With DFT (PBEsol), we obtain for trigonal Al2NP (11-20) (P3m1, no. 156) (5.2 Å thick) (remark: doubtful: it includes the strain energy of another functional's geometry) a surface energy γ of 0.81 J/m2.